Cu3SiO5 (Cmc21) | r2SCAN meta-GGA | density: 4.60 g/cc | energy above the lowest-energy combination of other phases: 76 meV/atom | cohesive energy per atom: 4.84 eV per atom